r2SCAN+rVV10 predicts that TiSnPt2S8 (space group P2/m, no. 10) has a length of lattice vector a of 6.191 Å, a unit-cell edge length b of 3.540 Å, a cell parameter along the c axis of 11.00 Å, a crystal density of 5.601 g/cm³, a mean distance to the closest neighbouring atom of 2.429 Å and an interaxial angle β in the conventional cell of 90.28 degrees.
PET-OMat-S+D3(BJ) (machine-learned potential) gives C5H5NS3 (space group P-1, no. 2) a lowest optical-branch frequency at the BZ center (negative for an imaginary mode) of 51.00 cm^-1.
DFT-PBEsol gives Zn2HfSiO6 (space group R3) a volume of 10.1 Å3/atom.
DFT (LDA) predicts that Sb3Te4 (space group R-3m, no. 166) (at 1.5 GPa) has a density of states N(E) averaged over approximately E_F ± 0.2 eV of 0.487 states/eV per atom.
hybrid DFT (HSE06) gives Mn6GaGe (space group P-6m2, no. 187) a formation energy of -0.01 eV/atom.
hybrid DFT (HSE06) predicts that Y6ScInN8 (space group P2/m, no. 10) has a calculated E_g^dir of 1.474 eV.
DFT-PBEsol predicts that NpPt2 (space group Fd-3m, no. 227) has a calculated energy band gap of 0.00 eV.
HSE12 predicts that BaCu2Ga2 (space group P4/nmm, no. 129) has a density of states N(E) averaged over approximately E_F ± 0.2 eV of 0.331 states/eV per atom.
SevenNet-l3i5+D3(BJ) (machine-learned potential) predicts that HfS2O6 (space group P-3m1, no. 164) has a lowest optical-branch frequency at the BZ center (negative for an imaginary mode) of -56.99 cm^-1.
DFT-PBEsol gives MgLa3O (space group Pm-3m, no. 221) (at 0.5 GPa) a volume of 25.5 Å3/atom.
DFT (LDA) predicts that Ba3As2S8 (space group P-3m1, no. 164) (+1.5% biaxial (0001) strain at constant perpendicular cell length) has a directionally averaged hole effective mass (harmonic mean) of 0.817 m_e.
SOGGA predicts that Hf3VC3N (space group Cm, no. 8) (cell parameters taken from Ti3VC3N) has a density of states N(E) averaged over approximately E_F ± 0.2 eV of 0.214 states/eV per atom.
TASK predicts that TiMoTaO6 (space group P-31c, no. 163) has a magnetization M of 0.33 Bohr magnetons per atom.
DFT-PBEsol gives PtPd5As (space group P4/mmm, no. 123) a formation energy of -0.20 eV/atom.
HSE12 predicts that YRh2B2C (space group I4/mmm, no. 139) (at 20 GPa) has a calculated energy band gap of 0.00 eV.
DFT (r2SCAN) gives Ag4Fe2Sn2Se7S (space group Pm) (at 2 GPa) a volume of 24.9 Å3/atom.
DFT-PBEsol predicts that TlCuSe (space group P6_3/mmc, no. 194) has a bulk elastic modulus of 50 GPa.
DFT (LDA) predicts that TiTaO4 (space group I-4m2, no. 119) (under biaxial strain of +1.6% in the (001) plane) has a calculated energy band gap of 0.00 eV.
DFT (r2SCAN) predicts that VZnGa2 (space group I-4m2, no. 119) (uniaxial strain ε = +1.2% along [001]) has a density of states N(E) averaged over approximately E_F ± 0.2 eV of 0.431 states/eV per atom, an avg. Fermi velocity v_F of 4.210 10⁵ m/s, an E(ε) − E(0) of 1.350 meV atom⁻¹ and an axial stress under uniaxial loading (tensile positive) of 2.494 GPa.
BEEF-vdW gives Ta3Cr2 (space group I4/mmm, no. 139) (under biaxial strain of +3.6% in the (001) plane) a density of states N(E) averaged over approximately E_F ± 0.2 eV of 1.154 states/eV per atom, an E(ε) − E(0) of 39.21 meV atom⁻¹ and a half-trace of the in-plane stress tensor (compression negative) of 10.94 GPa.
PET-OMat-S (machine-learned potential) predicts that MnIr4CuGe2 (space group P4/mmm, no. 123) (remark: not the ground state) has a volume of 14.0 Å3/atom.
DFT-PBEsol gives KGaPbS4 (space group I-4, no. 82) (cell parameters taken from KGaSnS4) a VRH shear modulus G of 8.50 GPa, a Young's modulus (Voigt–Reuss–Hill average) of 22.18 GPa, an elastic stiffness coefficient c11 of 40.44 GPa, an elastic stiffness coefficient c12 of 11.48 GPa and an elastic stiffness coefficient c13 of 12.99 GPa.
DFT-PBEsol predicts that In4NSb3 (space group I-42m, no. 121) has a formation energy of 0.04 eV/atom.
DFT-PBEsol gives In3Lu4Ga (space group P4/mmm, no. 123) a calculated energy band gap of 0.00 eV.
MACE-MPA-0 (machine-learned potential) gives Ti2Zn3Al3 (space group Pmmm, no. 47) a VRH shear modulus G of 77.34 GPa, a Young's modulus (Voigt–Reuss–Hill average) of 190.6 GPa, a Voigt-Reuss-Hill Poisson ratio ν_VRH of 0.232, a longitudinal sound velocity v_l (polycrystalline) of 6.571 km s⁻¹, a transverse wave speed c_T in a polycrystalline solid of 3.880 km s⁻¹ and a Debye temperature (elastic) of 518.2 K.
HSEsol gives YScNb2Si2 (space group Ima2, no. 46) a density of states N(E) averaged over approximately E_F ± 0.4 eV of 0.628 states/eV per atom.
OFR2 gives VRuPdSi3 (space group Pmm2, no. 25) (cell parameters taken from VRuCoSi3) a density of states N(E) averaged over approximately E_F ± 0.2 eV of 0.433 states/eV per atom.
rev-vdW-DF2 predicts that ZrSeTe (space group C2/m, no. 12) (uniaxial strain ε = -0.8% along [010]) has a volume of 27.6 Å3/atom.
hybrid DFT (HSE06) predicts that Cs2HfCl4Br2 (space group C2/m, no. 12) has a m_e* of 2.02 m_e.
rev-vdW-DF2 gives HgN6 (space group P2_1/c, no. 14) (under biaxial strain of +1.5% in the (100) plane) a length of lattice vector a of 3.832 Å, a unit-cell edge length b of 16.74 Å, a cell parameter along the c axis of 8.059 Å, a crystal density of 3.961 g/cm³, a mean distance to the closest neighbouring atom of 1.308 Å and a shortest N–neighbor distance in the first coordination shell of 1.153 Å.
PET-OMAD-S (machine-learned potential) predicts that Cd2PCl (space group R3m, no. 160) has an elastic stiffness coefficient c44 of 5.74 GPa, a Voigt-Reuss-Hill Poisson ratio ν_VRH of 0.347, a longitudinal sound velocity v_l (polycrystalline) of 3.280 km s⁻¹, a transverse wave speed c_T in a polycrystalline solid of 1.587 km s⁻¹ and a Debye temperature (elastic) of 176.4 K.
hybrid DFT (HSE06) predicts that HfTi3Si2C6 (space group P3m1, no. 156) has a calculated E_g^dir of 1.467 eV and a directionally averaged hole effective mass (harmonic mean) of 1.831 m_e.